First-principles data

TM run on PdBiS in P213, no. 198 finished: density of states within about 0.4 eV of the Fermi level = 0.414 states/eV per atom
DFT-PBEsol run on Ti4GaSiC2 in P-6m2, no. 187, substitutional Hg impurity at the Ga site, site fraction 1/4 finished: density of states within about 0.4 eV of the Fermi level = 0.388 states/eV per atom
DFT-PBEsol run on YbCdSn in P-62m, (10-10) surface, 6.5 Å film finished: work function = 3.5 eV
HSE06+D3(BJ) run on MoV4SSe9 in R3m finished: largest spin moment on one atom = 1.348 μB
DFT-HSE06 run on ordered Sn0.25Ge0.75 in P-1, no. 2, substitutional In impurity at the Sn site (next to 2 Ge and 2 Sn), site fraction 1/8 finished: density of states within about 0.4 eV of the Fermi level = 0.084 states/eV per atom
r2SCAN+SOC run on MgLa2Zn4In3 in C222, Ag substituting for In (4-fold site), 1 in 9 finished: density of states within about 0.4 eV of the Fermi level = 0.432 states/eV per atom
DFT-r2SCAN run on Mg2TiIr5B2 in P4/mbm, no. 127, substitutional Cu impurity at the Ir site (4-fold site), site fraction 1/20 (remark: doubtful) finished: substitution energy = 1.3 eV
DFT-HSE06 run on Ca5Sn3H in Fmmm, no. 69, substitutional Cd impurity at the Ca site (4-fold site), site fraction 1/20 (remark: doubtful: it includes the strain energy of another functional's geometry) finished: substitution energy = 0.7 eV
DFT-HSE06 run on MoIr2(1 0 0) slab in Pnma, no. 62, 7.1 Å thin film (remark: doubtful: it includes the strain energy of another functional's geometry) finished: surface energy = 3.4 J/m2
DFT-r2SCAN run on PdSe in P42/m, no. 84, substitutional C impurity at the Se site, site fraction 1/16 finished: lattice constant a = 6.726 Å, lattice constant c = 6.956 Å, mean distance from the doped site to its 4 nearest neighbours = 1.995 Å, change in volume per atom = -1.925 %
DFT-r2SCAN run on Al9NiPt5 in R3, no. 146 finished: density = 9.074 g/cm³, mean distance to the nearest neighbour = 2.490 Å, lattice constant a = 7.248 Å, lattice constant c = 15.41 Å, mean distance from Ni to its 11 nearest neighbours = 2.631 Å, mean distance from Pt to its 11 nearest neighbours = 2.685 Å
DFT-PBEsol run on La4Pd4Zn3Sn in Pm, no. 6 finished: longitudinal speed of sound in a polycrystal = 3.721 km/s, transverse speed of sound in a polycrystal = 1.657 km/s, elastic Debye temperature = 200.5 K
EV93 run on Au8Ge(1 1 0) slab in I4/mmm, no. 139, 6.2 Å thin film finished: work function = 4.4 eV
DFT-PBEsol run on La2Pd6Al, thin (10-10)-oriented layer, slab thickness of about 10 Å, indexed in the ordered cell, La atoms nearest the surface replaced with Ce finished: spin polarisation near the Fermi level = 66.89 %, largest spin moment on one atom = 0.805 μB
r2SCAN+SOC run on Au2SnSb(11-20) slab in R-3m, no. 166, 4.1 Å thin film (remark: doubtful: it includes the strain energy of another functional's geometry) finished: surface energy = 0.6 J/m2
BEEF-vdW run on WHfTeS3 in Cm, no. 8 finished: density of states within about 0.4 eV of the Fermi level = 0.516 states/eV per atom
DFT-r2SCAN run on In7GaAl2P6As4 in C2, no. 5 finished: hole mass (harmonic mean over directions) = 0.192 m_e, energy of mixing from In4AlP3As2 and Ga4AlP3As2 in the I-4m2 structure = 5.518 meV/atom
DFT-HSE06 run on ordered Sn0.125Ge0.875 in C2/m, no. 12, neutral Ge vacancy (site 2 of 5), simulation box of 32 atoms finished: density of states within about 0.4 eV of the Fermi level = 0.140 states/eV per atom
DFT-r2SCAN run on Ru2RhPt(1 1 0) slab in P4mm, no. 99, 3.8 Å thin film finished: density of states within about 0.2 eV of the Fermi level = 1.449 states/eV per atom
DFT-PBEsol run on Heusler TiPd2Sn in Fm-3m, no. 225 finished: density of states within about 0.2 eV of the Fermi level = 0.620 states/eV per atom, mean Fermi velocity = 3.391 10⁵ m/s
MACE-MPA-0 (machine-learned potential) run on Sr2NiZn2P3 in P63/mmc, Zr substituting for Sr, 1 in 12 finished: substitution energy = 0.5 eV
DFT-PBEsol run on Ba2SrTi3O9 in Cm, no. 8, substitutional Y impurity at the Ba site, site fraction 1/4 finished: computed widest gap near the Fermi level = 2.168 eV, computed gap between filled and empty levels = 0.000 eV
DFT-r2SCAN run on Hf2ZrRu3Co3Al3 in Imm2, no. 44 finished: mean distance from Zr to its 8 nearest neighbours = 2.658 Å
DFT (LDA) run on Mg3Zn3S5Se(0 1 0) slab in Cm, no. 8, 5.9 Å thin film finished: computed smallest direct gap = 2.440 eV
DFT-HSE06 run on Y2PdCuAl4 in Amm2, no. 38, substitutional Au impurity at the Cu site, site fraction 1/4 finished: density of states within about 0.4 eV of the Fermi level = 0.239 states/eV per atom
DFT-PBEsol run on MgHf2S4 in C2/m, no. 12 finished: density of states within about 0.2 eV of the Fermi level = 0.383 states/eV per atom
DFT-r2SCAN run on CoPtNi2Al4 in P4mm, no. 99, substitutional Mn impurity at the Co site, site fraction 1/4 (remark: doubtful: it includes the strain energy of another functional's geometry) finished: substitution energy = 1.0 eV
SCAN+rVV10 run on Pb2SnS2Se in P1, no. 1, substitutional Cl impurity at the Se site (next to 3 Pb and 3 Sn), site fraction 1/6 finished: computed widest gap near the Fermi level = 0.235 eV, computed gap between filled and empty levels = 0.000 eV
PET-OMat-S (machine-learned potential) run on CoAg2Cu in R3m, no. 160 finished: shear modulus (Hill average) = 36.41 GPa, Young's modulus (Hill average) = 98.95 GPa, elastic constant C11 = 188.4 GPa, elastic constant C12 = 99.63 GPa, elastic constant C13 = 74.46 GPa, elastic constant C33 = 179.4 GPa
r2SCAN+SOC run on AgCuZnGeTe4 in I-4, Cd substituting for Zn, 1 in 5 (remark: doubtful: it includes the strain energy of another functional's geometry) finished: substitution energy = -0.1 eV
r2SCAN+D4 run on Bi2CN17 in P1, no. 1, two dopants in close proximity finished: net spin moment of the cell = 2 μB, largest spin moment on one atom = 0.493 μB
PET-MAD-S 1.6 (machine-learned potential) run on HfTi4NbN6 in Pm, neutral N vacancy (next to 1 Hf and 5 Ti), 24-atom cell, from the pure elements finished: defect formation energy = 2.8 eV